Calculated properties

Compound	System	Functional	Remark	Result
amorphous Ga-Zn oxide (Ga:Zn = 1:2)	Zn atom (bonded to 4 O; 3.36 Å from the defect) at an O vacancy holding one H (charge +1; as H on metal; the missing O was bonded to 1 Ga and 2 Zn; nearest metals Ga at 1.8 Å, Zn at 1.9 Å, Zn at 2.6 Å, Zn at 3.4 Å and Ga at 3.4 Å)	LAK on r2SCAN geometries	such values missed their lab check; a learned potential made the glass	C_Q(⁶⁷Zn) 26.1 MHz
amorphous Ga-Zn oxide (Ga:Zn = 1:1)	Zn atom (bonded to 6 O at 1.92 to 2.48 Å), defect-free, quenched sample 5	r2SCAN with semicore states	such values missed their lab check; a learned potential made the glass	C_Q(⁶⁷Zn) -28.5 MHz
amorphous In-Ga-Zn oxide (In:Ga:Zn = 1:3:6)	Zn atom (bonded to 4 O; to 5 O without the defect; 2.76 Å from the defect) at an O vacancy (charge +2; the missing O was bonded to 1 Ga and 3 Zn; nearest metals Zn at 2.0 Å, Zn at 2.0 Å, Ga at 2.2 Å, Zn at 2.8 Å and Ga at 3.0 Å)	HSE06 on r2SCAN geometries	such values missed their lab check; a learned potential made the glass; includes a lasting rearrangement of the glass	C_Q(⁶⁷Zn) 21.8 MHz
a-InZnO (In:Zn = 1:2)	Zn atom (bonded to 4 O; 3.42 Å from the defect) at an O vacancy (charge 0; the missing O was bonded to 4 Zn; nearest metals Zn at 1.4 Å, Zn at 1.6 Å, Zn at 1.7 Å, Zn at 2.3 Å and Zn at 3.1 Å)	HSE06 on r2SCAN geometries	such values missed their lab check; a learned potential made the glass	C_Q(⁶⁷Zn) -6.3 MHz
non-crystalline InGaZnO4	Zn atom (bonded to 4 O; 2.71 Å from the defect) at an O vacancy with one H 2.2 Å away (charge -1; as H on metal; the missing O was bonded to 1 Ga and 2 Zn; the metals nearest to the vacant site are Zn at 1.6 Å, Ga at 1.7 Å, Zn at 1.7 Å, Zn at 2.7 Å and Zn at 3.3 Å)	DFT (r2SCAN)	such values missed their lab check; a learned potential made the glass; it may ionize in a larger cell; metals trap two of the electrons, and in HSE06 such forms are almost never as stable as charge +1	C_Q(⁶⁷Zn) 12.7 MHz; asymmetry parameter of the nuclear quadrupole interaction 0.32
amorphous mixed oxide of indium, gallium and zinc in the atomic proportions 2:1:3	Zn atom (bonded to 4 O; to 5 O without the defect; 2.32 Å from the defect) at an O vacancy (charge 0; the missing O was bonded to 3 In and 1 Zn; nearest metals In at 1.9 Å, Zn at 2.3 Å, In at 2.4 Å, In at 2.5 Å and Zn at 2.8 Å)	DFT (r2SCAN)	such values missed their lab check; a learned potential made the glass; it may ionize in a larger cell	C_Q(⁶⁷Zn) -20.5 MHz; asymmetry parameter of the nuclear quadrupole interaction 0.37
a-GaZnO (Ga:Zn = 1:5)	Zn atom (bonded to 4 O; 3.09 Å from the defect) at interstitial H (charge -1; as H on metal; nearest metals Zn at 1.6 Å, Zn at 1.7 Å, Zn at 2.8 Å, Zn at 3.1 Å and Zn at 3.2 Å)	LAK on r2SCAN geometries	such values missed their lab check; a learned potential made the glass; usually not the lowest form at this charge; includes a lasting rearrangement of the glass	C_Q(⁶⁷Zn) 22.8 MHz
amorphous mixed oxide of indium, gallium and zinc in the atomic proportions 1:3:2	Zn atom (bonded to 4 O; 3.62 Å from the defect) at an O vacancy holding two H (charge 0; as two H on metals; the missing O was bonded to 2 Ga and 2 Zn; nearest metals Zn at 1.9 Å, Ga at 2.0 Å, Ga at 2.1 Å, Zn at 2.4 Å and Zn at 3.4 Å)	HSE06 on r2SCAN geometries	such values missed their lab check; a learned potential made the glass	C_Q(⁶⁷Zn) 25.0 MHz
a-InZnO (In:Zn = 1:1)	Zn atom (neighbours O at 1.96, 1.99, 1.99 and 2.08 Å; nearest metal Zn at 2.94 Å; 2.26 Å from the defect) at an O vacancy (charge +2; the missing O was bonded to 2 In and 2 Zn; nearest metals In at 2.2 Å, Zn at 2.3 Å, Zn at 2.5 Å, In at 2.7 Å and Zn at 2.9 Å)	LAK on r2SCAN geometries	such values missed their lab check; a learned potential made the glass; includes a lasting rearrangement of the glass	C_Q(⁶⁷Zn) 18.6 MHz; asymmetry parameter of the nuclear quadrupole interaction 0.52
a-InZnO (In:Zn = 1:3)	Zn atom (bonded to 4 O at 1.95 to 2.00 Å) (the higher in coupling of 2 such), pristine structure from quench run 7	LAK on r2SCAN geometries	such values missed their lab check; a learned potential made the glass	C_Q(⁶⁷Zn) 17.4 MHz
a-InZnO (In:Zn = 1:5)	Zn atom (bonded to 4 O at 1.93 to 2.07 Å), pristine structure from quench run 6	LAK on r2SCAN geometries	such values missed their lab check; a learned potential made the glass; the sign means little, as η is near 1	C_Q(⁶⁷Zn) -21.1 MHz
a-GaZnO (Ga:Zn = 2:1)	Zn atom (bonded to 5 O; 3.91 Å from the defect) at interstitial H (charge -1; as H on metal; nearest metals Ga at 1.6 Å, Ga at 2.5 Å, Ga at 2.9 Å, Ga at 3.0 Å and Ga at 3.2 Å)	LAK on r2SCAN geometries	such values missed their lab check; a learned potential made the glass; usually not the lowest form at this charge	C_Q(⁶⁷Zn) 17.1 MHz
a-InZnO (In:Zn = 2:1)	Zn atom (bonded to 4 O at 1.93 to 2.09 Å), pristine structure from quench run 5	r2SCAN with semicore states	such values missed their lab check; a learned potential made the glass	C_Q(⁶⁷Zn) 30.3 MHz
amorphous mixed oxide of indium, gallium and zinc in the atomic proportions 1:1:2	Zn atom (bonded to 4 O; 3.80 Å from the defect) at an O vacancy holding one H (charge -1; as H on metal; the missing O was bonded to 2 Ga and 1 Zn; nearest metals Ga at 1.5 Å, Ga at 1.7 Å, Zn at 2.1 Å, Zn at 3.2 Å and Zn at 3.4 Å)	HSE06 on r2SCAN geometries	such values missed their lab check; a learned potential made the glass; metals trap two of the electrons, and in HSE06 such forms are almost never as stable as charge +1	C_Q(⁶⁷Zn) -38.1 MHz
amorphous mixed oxide of indium, gallium and zinc in the atomic proportions 1:1:4	Zn atom (bonded to 4 O; 3.93 Å from the defect) at an O vacancy (charge +2; the missing O was bonded to 1 In and 2 Zn; nearest metals Zn at 1.9 Å, Zn at 2.2 Å, Zn at 2.6 Å, In at 3.0 Å and In at 3.4 Å)	DFT (r2SCAN)	such values missed their lab check; a learned potential made the glass	C_Q(⁶⁷Zn) -13.8 MHz; asymmetry parameter of the nuclear quadrupole interaction 0.84